DFT results

At the DFT-r2SCAN level, CdZn4Se5 (space group P3m1) shows a vibrational frequency with the highest IR intensity of 196 cm^-1, a maximum IR mode intensity of 696 km/mol, a total infrared intensity of 1680 km/mol and a highest LO frequency of the IR-active modes of 246 cm^-1.

At the DFT-r2SCAN level, BaC2 (space group C2/c) shows a maximum phonon frequency of 1898 cm^-1, an average phonon wavenumber of 348 cm^-1, a Debye temperature ΘD based on the mean phonon frequency ⟨ω⟩ of 668 K, a max. phononic bandgap width of 1575 cm^-1, a phonon zero-point energy EZP of 64.8 meV/atom and a mass-specific isochoric heat capacity at 298 K of 0.390 J/(g K).

According to r²SCAN with spin–orbit coupling, hole carriers in RbErS2 (space group R-3m) has a thermopower at 600 K for a doping level of 1e+18 cm⁻³ of 633 uV/K, a thermopower at 600 K for a doping level of 1e+19 cm⁻³ of 436 uV/K, a thermopower at 600 K for a doping level of 1e+20 cm⁻³ of 250 uV/K and a thermopower at 600 K for a doping level of 1e+21 cm⁻³ of 101 uV/K.

According to DFT-HSE06, hole carriers in TmPdAs (space group Pnma) has a thermopower at 300 K for a doping level of 1e+18 cm⁻³ of 9 uV/K, a thermopower at 300 K for a doping level of 1e+19 cm⁻³ of 76 uV/K and a thermopower at 300 K for a doping level of 1e+20 cm⁻³ of 34 uV/K.

According to DFT-r2SCAN, ZnGe(SO4)3 (space group R3c) (remark: signs depend on the cell's orientation) has a piezoelectric charge constant (d15) of -3.7 pC/N, a piezoelectric charge constant (d22) of 2.5 pC/N, a piezoelectric charge constant (d31) of -0.3 pC/N and a piezoelectric charge constant (d33) of 0.5 pC/N.

According to r²SCAN+rVV10, PbTe2 (space group Pa-3) has a formation energy relative to the convex hull of 69 meV/atom, a cohesive energy per atom of 2.96 eV atom⁻¹, a mass density of 6.77 g/cc and a formation energy with SOC of -0.205 eV atom⁻¹.

According to DFT-r2SCAN, LuCu2O4 (space group C2/c) has a mass-specific isochoric heat capacity at 298 K of 0.368 J/(g K).

At the DFT-r2SCAN level, Ca2ZnMoO6 (space group P2_1/c) (remark: without LO-TO splitting) shows a maximum zone-center phonon frequency (no LO-TO splitting) of 788 cm^-1.

At the r²SCAN+rVV10 and r²SCAN level, GeO (space group Pmn21) shows a Raman shift of the strongest line of 109 cm^-1, an area fraction of the most intense Raman line in per cent of 49, an absolute Raman efficiency of the dominant peak of 2600 ×10⁻⁹ per cm per sr, a total Raman scattering efficiency S of 5400 ×10⁻⁹ per cm per sr and an average electronic dielectric constant of 6.20.

According to r²SCAN with spin–orbit coupling, LaBiO4 (space group C2/c) (remark: The undoped crystal's own electrons and holes change the coefficient by 10 μV/K or more up to 10¹⁸ per cm³ at 900 K, and the second set's often at heavier doping and lower temperature too. Those values hang on the gap, and on giving electrons and holes the same relaxation time. r2SCAN usually makes a gap too narrow. HSE06 gives these bands a gap of 2.49 eV) has a largest principal value of the undoped σ/τ tensor at 900 K of 0.0019 ×10¹⁸ per Ω m s, a second-highest principal conductivity over scattering time at 900 K without doping of 0.0013 ×10¹⁸ per Ω m s and a relaxation-time-normalized conductivity at 900 K (undoped, third-highest principal value) of 0.0013 ×10¹⁸ per Ω m s.

According to r²SCAN+rVV10 and HSE06, C10H8CoN6O4S2 (space group P-1) has a vibrational frequency with the highest IR intensity of 2087 cm^-1, a maximum IR mode intensity of 2866 km/mol, a total infrared intensity of 11441 km/mol and a highest LO frequency of the IR-active modes of 3228 cm^-1.

According to HSE06 with spin–orbit coupling, Re2SbO6 (space group C2/c) has an intrinsic S(300 K) along the σ_max axis of 2 uV/K, an intrinsic S(600 K) along the σ_max axis of 1 uV/K, an intrinsic S(900 K) along the σ_max axis of 3 uV/K, an intrinsic Seebeck coefficient along the second most conductive axis at 300 K of -11 uV/K, an intrinsic Seebeck coefficient along the second most conductive axis at 600 K of -16 uV/K and an intrinsic Seebeck coefficient along the second most conductive axis at 900 K of -15 uV/K.

At the DFT-r2SCAN level, K4BaU3O12 (space group Im-3m) (remark: has imaginary modes) shows a min. phonon freq. (imag. as negative) of -76 cm^-1 and a maximum phonon frequency of 844 cm^-1.

At the HSE06 with spin–orbit coupling level, electrons in the conduction band of zinc gallium oxide (space group Imma) shows a thermopower at 300 K for a doping level of 1e+18 cm⁻³ of -323 uV/K, a thermopower at 300 K for a doping level of 1e+19 cm⁻³ of -144 uV/K and a thermopower at 300 K for a doping level of 1e+20 cm⁻³ of -38 uV/K.

According to DFT-r2SCAN, Cd3BeS4 (space group I-42m) has a Raman shift of the strongest line of 320 cm^-1, an area fraction of the most intense Raman line in per cent of 32, an absolute Raman efficiency of the dominant peak of 370 ×10⁻⁹ per cm per sr, a total Raman scattering efficiency S of 1100 ×10⁻⁹ per cm per sr and an average electronic dielectric constant of 5.43.

At the DFT-r2SCAN level, spinel Lu2MnS4 shows an rms vibrational amplitude of lutetium along a single axis at T = 298 K of 0.092 Å, an rms vibrational amplitude of manganese along a single axis at T = 298 K of 0.099 Å and an rms vibrational amplitude of sulfur along a single axis at T = 298 K of 0.093 Å.